Simulation summary

With SevenNet-l3i5 (machine-learned potential), we obtain for Ag₂CsBrCl₂ (Cmcm, no. 63) a shear modulus (Hill average) of 4.14 GPa, a Young's modulus (Hill average) of 10.68 GPa, a highest zone-centre vibration of the computed cell of 218.9 cm⁻¹, an energy of mixing from CsAg2Br3 and CsAg2Cl3 in the Cmcm structure of -3.909 meV/atom, a Poisson's ratio (Hill average) of 0.289 and a longitudinal speed of sound in a polycrystal of 1.869 km/s.
With r2SCAN meta-GGA, we obtain for a neutral C vacancy in Ga3SiCN3 (Pm) (32-atom cell, from the pure elements) a formation energy of 4.77 eV.
Calculations on the CoNbP (100) surface (Pnma, no. 62) (12.1 Å thick) with HSEsol yield a work function of 4.79 eV.
Calculations on the (010) surface of Y2RhSn (P21/m) (7.7 Å film) with optB88-vdW (remark: doubtful: it includes the strain energy of another functional's geometry) yield a surface energy of 1.28 J/m².
With PET-MAD-S 1.6 (machine-learned potential), we obtain for a Pt dopant on an Au site in BiAu₄Ba (F4̄3m, no. 216) (1/16 substitution) a substitution energy of -0.03 eV.
With TM, we obtain for a vanadium dopant on a Si site in AlSiCN (P3m1, no. 156) (1/18 substitution) a net spin moment of the cell of 1 μB and a largest spin moment on one atom of 0.899 μB.
With HSE06 hybrid DFT, we obtain for Zn substituting for In (site 1 of 2) in In2Al5As7 (R3m) (1 in 6) a theoretical widest gap near the Fermi level of 1.569 eV and a theoretical gap between filled and empty levels of 0.000 eV.
Calculations on a neutral Ti vacancy (next to 8 Al and 4 Ti) in Ti3Nb3Al10 (Cmmm) (32-atom cell) with DFT-LDA yield a density of states within about 0.4 eV of the Fermi level of 0.588 states/eV per atom.
Calculations on a neutral vacancy on the Ti sublattice in Al₄Co₂TaTi (Pmm2, no. 25) (32-atom supercell, elemental reference states) with r²SCAN+rVV10 yield a formation energy of 3.71 eV.
Calculations on S substituting for Te (site 3 of 4) in Nb2MoSe2Te4 (P3m1) (1 in 16) with r²SCAN+rVV10 (remark: doubtful: the cells may differ in a second way, such as a distortion that only some of them made, so their differences needn't come from the stated change) yield a density of states within about 0.4 eV of the Fermi level of 0.561 states/eV per atom.
With HSE12, we obtain for the NiNaO₂ (100) surface (Pmmn, no. 59) (7.0 Å thick) a largest spin moment on one atom of 1.631 μB.
With DFT (PBEsol), we obtain for AlZnLa (C2/m, no. 12) an elastic Debye temperature of 309.1 K.